Calculated properties

Formula & Space group & System & Theory & Theoretical smallest direct gap [eV] \\
\hline
Mo₃WO₁₂ & Cm & biaxial ε∥ = +2%, (001) plane & GW (G₀W₀@HSE06) & 3.916 \\